DFT results

r2SCAN run on Ag5(BF4)2F4 [P-1] finished: B0 = 43 GPa
r2SCAN run on BaCuRuO5 [P-1] finished: B0 = 77 GPa